First-principles data

Crystal, Symmetry, System, Theory, Result, expt.
MgC₂, "P6̄m2, No. 187", -, r2SCAN, ρ 2.00 g/cm^3; decomposition energy (negative if stable) 772 meV/atom; cohesive energy (E_coh) 4.87 eV per atom, "MgC2 (tetragonal, P42/mnm): density = 2.07 g/cm³"
TiZn₂Al, "P4/mmm, No. 123", -, r2SCAN, incompressibility 116 GPa, -
BiScO₄, "I4̄m2, No. 119", -, HSE06, E_form -1.94 eV per atom, -
AlVO4, P3121, element: V, "r2SCAN+U, harmonic", "minimum Γ-point optical phonon frequency using r2SCAN with a Hubbard U correction (imaginary modes negative) 29 1/cm; ω_max(Γ) (r2SCAN+U, no LO-TO splitting) 1040 1/cm; wavenumber of the softest cell-doubling mode from r²SCAN+U (negative when imaginary) 27 1/cm; frequency of the most unstable phonon mode from r²SCAN+U (negative, or 0 if all modes are stable) 0 1/cm; phonon ω_max (r2SCAN+U) 1052 1/cm; mean phonon wavenumber at the r²SCAN+U level 454 1/cm", -
Cs₃TaO₄, "P4̄3m, No. 215", -, PBE0, E_form -2.22 eV per atom, -
TiSnO₄, "Cmmm, No. 65", -, r2SCAN, high-frequency relative permittivity 5.24; frequency of the lowest Γ-point optical mode -105 1/cm; highest Γ-point phonon frequency including LO–TO splitting 805 1/cm, -
chalcopyrite ZnGeAs₂, -, temperature: 300, Boltzmann equation in r2SCAN, "orientationally averaged κ_lat at 300 K from r2SCAN 19.6 W/mK; r2SCAN BTE phonon thermal conductivity κph in the direction of poorest heat conduction at 300 K 19.35 W/mK; κL anisotropy (max/min) at 300 K from the r²SCAN phonon BTE 1.04; mean relative phonon linewidth at 300 K (BTE, r2SCAN) 0.69 %; proportion of κL due to wave-like phonon tunnelling at 300 K (Boltzmann equation, r2SCAN) 1.25 %", thermal conductivity = 0.11 W/(cm K) (300 K)
Nb3CAs, Cmcm, -, PBEsol, cell volume per atom 14.5 Å^3/atom, -